With ωB97M-V/C-PCM//B3LYP-D4, we obtain for Zn-O bond cleavage in Zn(OH)(H<sub>2</sub>O)<sub>2</sub>-OZn(OH)(H<sub>2</sub>O)<sub>2</sub> (a cluster model for In, Ga, Zn or Sn oxides such as IGZO or ITO) by aqueous H<sub>3</sub>PO<sub>4</sub> (extra explicit waters: 3, etchant: 1 M, path: new group binds to the metal first) (remark: this method missed its lab check; in ωB97M-V/SMD it lies below a neighboring minimum, so is no barrier from that side; includes the metal's uptake of water; the metal may hold too few waters; forms with a further bridge, which can be much lower, were left out) a G(TS1) − G(separated reactants) for Zn–O formation at 25 °C of -59.8 kJ mol⁻¹.
With ωB97M-V/SMD//B3LYP-D4, we obtain for the wet-etch step in which aqueous OH⁻ breaks the Si-H bond of SiGe (modeled as the cluster Si(GeH<sub>3</sub>)F<sub>2</sub>-H) (3 additional explicit water molecules, 1 M etchant, associative mechanism) (remark: this method missed its lab check; no saddle was found, so a constrained structure stands in for it) a ΔG at 25 °C from the separated reactants to the first transition state (Si–O bond formation with hydrogen transfer) of 37.4 kJ mol⁻¹.
With ωB97M-V/C-PCM//B3LYP-D4, we obtain for HF attack on the germanium model cluster Ge(GeH<sub>3</sub>)(OH)<sub>2</sub>-GeH<sub>3</sub> with Ge–Ge bond rupture in aqueous solution (3 additional explicit water molecules, 1 M etchant, associative mechanism) (remark: this method missed its lab check; in ωB97M-V/SMD it lies below a neighboring minimum, so is no barrier from that side) a Gibbs free energy of the first transition state (Ge-F bond formation and 2 H transfers) relative to the separated reactants at 25 °C of 56.0 kJ mol⁻¹.
With PBE0-D3(BJ)/SMD//B3LYP-D4, we obtain for the SiH(OH)<sub>2</sub>-SiH<sub>3</sub> + CH3CO3H reaction (aqueous Si-Si oxidation, cluster model of Si) (explicit solvation by 3 extra waters, 1 molar etchant, oxidation in more than one elementary step) (remark: this method missed its lab check; in ωB97M-V/SMD it lies below a neighboring minimum, so is no barrier from that side) a ΔG at 25 °C from the separated reactants to the first transition state (Si–O bond formation with hydrogen transfer) of 57.3 kJ mol⁻¹.
With ωB97M-V/C-PCM//B3LYP-D4, we obtain for the aqueous cleavage of the Si-Br bond of Si(SiH3)3-Br (a cluster model of silicon after a halogen's etch) by HO2⁻ (keeping its O-O bond) (3 additional explicit water molecules, 1 M etchant, associative mechanism) (remark: this method missed its lab check; no saddle was found, so a constrained structure stands in for it; in ωB97M-V/SMD it lies below a neighboring minimum, so is no barrier from that side) a G(TS1) − G(separated reactants) for Si–O formation at 25 °C of 26.1 kJ mol⁻¹.
Calculations on the aqueous oxidation of the Si-C bond of Si(OH)3-CH2SiH3 (a cluster model of SiC or SiCO) by H2O2 (explicit solvation by 3 extra waters, 1 molar etchant, oxidation in more than one elementary step) with r²SCAN-D4/SMD//B3LYP-D4 (remark: this method missed its lab check; in ωB97M-V/SMD it lies below a neighboring minimum, so is no barrier from that side) yield a Gibbs free energy of the first transition state (Si-O bond formation and 2 H transfers) relative to the separated reactants at 25 °C of 76.6 kJ mol⁻¹.
With ωB97M-V/C-PCM//B3LYP-D4, we obtain for the aqueous GeH(GeH<sub>3</sub>)<sub>2</sub>-SiH<sub>3</sub> + F⁻ reaction (Ge–Si cleavage, SiGe cluster model) (reactants plus 3 explicit H2O, etchant conc. 1 M, direct non-adduct route) (remark: this method missed its lab check; no saddle was found, so a constrained structure stands in for it) a TS1 Gibbs energy minus the sum of the isolated reactant Gibbs energies (Ge-F formation, Ge-Si scission, T = 25 °C) of 171.8 kJ mol⁻¹ and a Gibbs free energy of TS2 (Ge–O bond formation) relative to the separated reactants at 25 °C of 179.8 kJ mol⁻¹.
Calculations on aqueous-phase scission of the indium–nitrogen bond in InCl<sub>2</sub>(H<sub>2</sub>O)-NH<sub>2</sub> (a molecular model for InN) by HBr (via initial addition of the incoming ligand to the metal, 1 M etchant as a preformed complex, 3 added explicit waters) with ωB97M-V/C-PCM//B3LYP-D4 (remark: this method missed its lab check; the vibrations don't confirm a saddle; includes the metal's uptake of water; the metal may hold too few waters) yield a G(TS1) − G(separated reactants) for In–Br formation at 25 °C of -44.2 kJ mol⁻¹.
With ωB97M-V/SMD//B3LYP-D4, we obtain for the aqueous GeH(SiH<sub>3</sub>)(OH)-SiH<sub>3</sub> + F⁻ reaction (Ge–Si cleavage, SiGe cluster model) (reactants plus 3 explicit H2O, etchant conc. 1 M, direct non-adduct route) (remark: this method missed its lab check; no saddle was found, so a constrained structure stands in for it) a TS1 Gibbs energy minus the sum of the isolated reactant Gibbs energies (Ge-F formation, Ge-Si scission, T = 25 °C) of 135.4 kJ mol⁻¹.
With ωB97M-V/SMD//B3LYP-D4, we obtain for Ga-As bond oxidation in an aqueous medium with H<sub>2</sub>O<sub>2</sub> as the oxidizing agent (GaAs represented by a Ga(OH)<sub>2</sub>(H<sub>2</sub>O)-AsH<sub>2</sub> cluster) (explicit solvation by 3 extra waters, 1 molar etchant, oxidation in more than one elementary step) (remark: this method missed its lab check; probably too high, as this functional overestimates saddles with a long O-O bond; includes the metal's uptake of water; the metal may hold too few waters) a Gibbs energy of the first transition state relative to the separated reactants (As-O forms, O-O breaks and 2 H transfers, 25 °C) of 115.2 kJ/mol.
With r²SCAN-D4/SMD//B3LYP-D4, we obtain for the aqueous oxidation of the Si-Si bond of SiH(GeH3)(SiH3)-SiH3 (a cluster model of SiGe) by HO2⁻ (explicit solvation by 3 extra waters, 1 molar etchant, oxidation in more than one elementary step) (remark: this method missed its lab check; the vibrations don't confirm a saddle) a G(TS1) − G(separated reactants) for Si–O formation at 25 °C of 34.7 kJ mol⁻¹.
With r²SCAN-D4/SMD//B3LYP-D4, we obtain for oxidation by aqueous peracetic acid (PAA) of the Ge–Ge bond in germanium modeled as a Ge(GeH<sub>3</sub>)F<sub>2</sub>–GeH<sub>3</sub> cluster (explicit solvation by 3 extra waters, 1 molar etchant, oxidation in more than one elementary step) (remark: this method missed its lab check; in ωB97M-V/SMD it lies below a neighboring minimum, so is no barrier from that side) a ΔG at 25 °C from the separated reactants to the first transition state (Ge–O bond formation with hydrogen transfer) of 28.1 kJ mol⁻¹.
With r²SCAN-D4/SMD//B3LYP-D4, we obtain for the aqueous cleavage of the Ge-H bond of GeH2(GeH3)-H (a cluster model of germanium) by OH⁻ (3 further explicit waters, etchant at 1 mol/L, direct path with no adduct) (remark: this method missed its lab check; no saddle was found, so a constrained structure stands in for it) a Gibbs energy of the first transition state relative to the separated reactants (Ge-O forms, Ge-H breaks and H transfer, 25 °C) of 126.9 kJ/mol.
Calculations on the acid hydrolysis of the Si-O bond in the silicon oxynitride cluster model SiF<sub>3</sub>-OSi(NH<sub>2</sub>)<sub>3</sub> by aqueous H<sub>3</sub>O⁺ (3 additional explicit water molecules, 1 M etchant, associative mechanism) with ωB97M-V/SMD//B3LYP-D4 (remark: this method missed its lab check; no saddle was found, so a constrained structure stands in for it) yield a G(TS1) − G(separated reactants) for Si–O formation at 25 °C of 4.7 kJ mol⁻¹.
Calculations on the ethylenediamine-assisted Si–O hydrolysis step in the aqueous etching of SiO<sub>2</sub> (modeled by the SiF<sub>3</sub>-OSiH<sub>3</sub> cluster) (3 additional explicit water molecules, 1 M etchant, associative mechanism) with LC-ωPBE-D3(BJ)/SMD//B3LYP-D4 (remark: this method missed its lab check; no saddle was found, so a constrained structure stands in for it; in ωB97M-V/SMD it lies below a neighboring minimum, so is no barrier from that side) yield a ΔG at 25 °C from the separated reactants to the first transition state (Si–O bond formation with hydrogen transfer) of 30.2 kJ mol⁻¹.
Calculations on the aqueous oxidation of the Si-H bond of SiHF2-H by HO2⁻ (3 further explicit waters, etchant at 1 mol/L, multistep oxidation) with ωB97M-V/C-PCM//B3LYP-D4 (remark: this method missed its lab check; no saddle was found, so a constrained structure stands in for it) yield a ΔG at 25 °C from the separated reactants to the first transition state (Si–O bond formation with hydrogen transfer) of 22.5 kJ mol⁻¹.
Calculations on the aqueous oxidation of the Si-H bond of SiH-H on an edge of a ten-atom cage cut from silicon and capped with H, as on a (100) face (a cluster model of silicon) by peracetic acid (explicit solvation by 3 extra waters, 1 molar etchant, oxidation in more than one elementary step) with PBE0-D3(BJ)/SMD//B3LYP-D4 (remark: this method missed its lab check; in ωB97M-V/SMD it lies below a neighboring minimum, so is no barrier from that side) yield a Gibbs free energy of the first transition state (Si-O bond formation and 2 H transfers) relative to the separated reactants at 25 °C of 83.8 kJ mol⁻¹.
Calculations on the H<sub>3</sub>PO<sub>4</sub>-assisted SiF<sub>3</sub>-NH<sub>2</sub> + H2O reaction (aqueous Si–N cleavage, silicon nitride cluster model) (3 additional explicit water molecules, 1 M etchant, associative mechanism) with r²SCAN-D4/SMD//B3LYP-D4 (remark: this method missed its lab check; no saddle was found, so a constrained structure stands in for it) yield a G(TS1) − G(separated reactants) for Si–O formation at 25 °C of 28.1 kJ mol⁻¹.
Calculations on the aqueous cleavage of the Ge-O bond of Ge(OH)F2-OGe(OH)3 (a cluster model of GeO2) by HF with H3O⁺ (3 further explicit waters, etchant at 1 mol/L, its parts already together, associative path) with r²SCAN-D4/SMD//B3LYP-D4 (remark: this method missed its lab check; in ωB97M-V/SMD it lies below a neighboring minimum, so is no barrier from that side) yield a ΔG at 25 °C from the separated reactants to the first transition state (Ge–F bond formation with hydrogen transfer) of 19.2 kJ mol⁻¹ and a Gibbs free energy of TS3 (H transfer) relative to the separated reactants at 25 °C of -29.3 kJ mol⁻¹.
Calculations on water attack on SiH<sub>3</sub>-F with Si–F bond rupture in aqueous media (in neat water with 3 additional explicit waters, associative route) with ωB97M-V/SMD//B3LYP-D4 (remark: this method missed its lab check; no saddle was found, so a constrained structure stands in for it; in ωB97M-V/SMD it lies below a neighboring minimum, so is no barrier from that side) yield a G(TS1) − G(separated reactants) for Si–O formation at 25 °C of 19.8 kJ mol⁻¹.
With r²SCAN-D4/SMD//B3LYP-D4, we obtain for the aqueous oxidation of the Si-Si bond of Si(OSiH3)2(SiH3)-SiH3 (a cluster model of silicon under its native oxide) by HO2⁻ (explicit solvation by 3 extra waters, 1 molar etchant, oxidation in more than one elementary step) (remark: this method missed its lab check; no saddle was found, so a constrained structure stands in for it) a G(TS1) − G(separated reactants) for Si–O formation at 25 °C of 22.5 kJ mol⁻¹.
With r²SCAN-D4/SMD//B3LYP-D4, we obtain for aqueous-phase scission of the gallium–nitrogen bond in Ga(OH)<sub>2</sub>(H<sub>2</sub>O)-NHGa(OH)<sub>2</sub>(H<sub>2</sub>O) (a molecular model for GaN) by HCl (via initial addition of the incoming ligand to the metal, 1 M etchant as a preformed complex, 3 added explicit waters) (remark: this method missed its lab check; no saddle was found, so a constrained structure stands in for it; includes the metal's uptake of water; the metal may hold too few waters; forms with a further bridge, which can be much lower, were left out) a G(TS1) − G(separated reactants) for Ga–Cl formation at 25 °C of -22.5 kJ mol⁻¹.
With ωB97M-V/C-PCM//B3LYP-D4, we obtain for Si-Ge bond oxidation in an aqueous medium with H<sub>2</sub>O<sub>2</sub> as the oxidizing agent (SiGe represented by a SiH<sub>3</sub>-GeH<sub>3</sub> cluster) (explicit solvation by 3 extra waters, 1 molar etchant, oxidation in more than one elementary step) (remark: this method missed its lab check; in ωB97M-V/SMD it lies below a neighboring minimum, so is no barrier from that side) a Gibbs free energy of the first transition state (Si-O bond formation and 2 H transfers) relative to the separated reactants at 25 °C of 108.9 kJ mol⁻¹.
Calculations on the Si-O bond-breaking step for hydridosilsesquioxane (cluster model SiH<sub>3</sub>-OSiH<sub>3</sub>) reacting with F⁻ in water (3 additional explicit water molecules, 1 M etchant, associative mechanism) with LC-ωPBE-D3(BJ)/SMD//B3LYP-D4 (remark: this method missed its lab check; no saddle was found, so a constrained structure stands in for it) yield a G(TS1) − G(separated reactants) for Si–F formation at 25 °C of 56.1 kJ mol⁻¹ and a Gibbs energy at 25 °C of the second transition state, where the silicon–oxygen bond breaks, referenced to infinitely separated reactants of 75.0 kJ mol⁻¹.